Pt5Ga (space group C2/m); r2SCAN meta-GGA; elastic tensor component C11: 322 GPa; elastic tensor component C12: 229 GPa; elastic tensor component C13: 201 GPa; elastic tensor component C22: 287 GPa; elastic tensor component C23: 214 GPa; elastic tensor component C33: 331 GPa
Bi2FePd3O8 (space group P-1); r²SCAN+U; elastic tensor component C45: 8.7 GPa; elastic tensor component C46: 4.4 GPa; elastic tensor component C56: 6.5 GPa
Cu5In2S7 (space group C2); r2SCAN meta-GGA; elastic tensor component C11: 114 GPa; elastic tensor component C12: 71.4 GPa; elastic tensor component C13: 56.0 GPa; elastic tensor component C22: 97.6 GPa; elastic tensor component C23: 72.8 GPa; elastic tensor component C33: 113 GPa
SrY2Si3O10 (space group P21/m); r2SCAN meta-GGA; elastic tensor component C44: 30.3 GPa; elastic tensor component C55: 55.6 GPa; elastic tensor component C66: 19.8 GPa; elastic tensor component C15: 8.0 GPa; elastic tensor component C25: 21.9 GPa; elastic tensor component C35: -12.6 GPa
MgCo5MnO12 (space group P1); r²SCAN+U+rVV10; elastic tensor component C24: 0.3 GPa; elastic tensor component C25: 2.6 GPa; elastic tensor component C26: -0.2 GPa; elastic tensor component C34: 0.0 GPa; elastic tensor component C35: -0.1 GPa; elastic tensor component C36: 0.0 GPa
ZnTe (space group Cmcm); r²SCAN+rVV10; elastic tensor component C44: 17.5 GPa; elastic tensor component C55: 31.9 GPa; elastic tensor component C66: 29.1 GPa
Ge2SiSe4 (space group P21/c); r²SCAN+rVV10; elastic tensor component C44: 15.3 GPa; elastic tensor component C55: 20.7 GPa; elastic tensor component C66: 10.9 GPa; elastic tensor component C15: 0.8 GPa; elastic tensor component C25: -1.1 GPa; elastic tensor component C35: 0.3 GPa
CaMgB14 (space group Imma); r2SCAN meta-GGA; elastic tensor component C44: 201 GPa; elastic tensor component C55: 238 GPa; elastic tensor component C66: 206 GPa